According to DFT-r2SCAN, Cu2Se (F-43m) (remark: doubtful) has a density of states within about 0.2 eV of the Fermi level of 0.057 states/eV per atom.